First-principles data

We ran PBEsol on Li₅CaZn₅Sn (#8) and found that its calculated energy gap is 0.00 eV.